Formula & Symmetry & Case & Method & Remark & Result \\
\hline
Ge$_7$Si$_4$C & Cm, no. 8 & - & HSE12s & - & density of states within about 0.4 eV of the Fermi energy 0.041 states/eV per atom \\
HfAlC$_2$ & P4/mmm, no. 123 & Zn$_{Al}$ center, 1 in 8 & PBEsol+SOC & - & density of states within about 0.4 eV of the Fermi energy 0.502 states/eV per atom \\
Sc$_2$IrNi$_3$ & R-3m, no. 166 & - & DFT (r2SCAN) & - & density of states within about 0.4 eV of the Fermi energy 0.831 states/eV per atom \\
TaNb$_2$MoCo$_{12}$ & I4mm, no. 107 & neutral Ta$_{Co}$ center (site 1 of 4), 32-atom cell & DFT-PBEsol & - & density of states within about 0.4 eV of the Fermi energy 0.939 states/eV per atom \\
L12 TiPt3 & Pm-3m & Co substituting for Ti, 1 in 8 & DFT (r2SCAN) & doubtful & density of states within about 0.4 eV of the Fermi energy 0.494 states/eV per atom \\
Ti$_2$C & Fd-3m, no. 227 & S$_{C}$ center, 25% S & DFT (r2SCAN) & - & density of states within about 0.4 eV of the Fermi energy 0.779 states/eV per atom \\
NbMo$_7$ & P4/mmm, no. 123 & Ti$_{Mo}$ center (site 1 of 4), 1 in 28 & GAM & - & density of states within about 0.4 eV of the Fermi energy 0.517 states/eV per atom \\
VFeCoGa & F-43m, no. 216 & - & DFT (LDA) & - & density of states within about 0.4 eV of the Fermi energy 1.009 states/eV per atom; spin polarization around the Fermi energy 30.48 %; maximum local spin moment 0.523 Bohr magnetons \\
Hf$_2$Pd & Fd-3m, no. 227 & neutral V$_{Hf}$ center (6-fold site), 24-atom cell & hybrid DFT (HSE06) & - & density of states within about 0.4 eV of the Fermi energy 0.735 states/eV per atom \\
Pd$_2$ZnSi$_2$ & C2/m, no. 12 & - & optB88-vdW & - & density of states within about 0.4 eV of the Fermi energy 0.311 states/eV per atom \\
Sc10Ge4N3 & I4/mmm & neutral N vacancy (site 2 of 2), 34-atom cell & DFT (r2SCAN) & - & density of states within about 0.4 eV of the Fermi energy 0.663 states/eV per atom \\
Ba$_2$In$_7$Al & C222, no. 21 & - & DFT-PBEsol & - & density of states within about 0.4 eV of the Fermi energy 0.303 states/eV per atom \\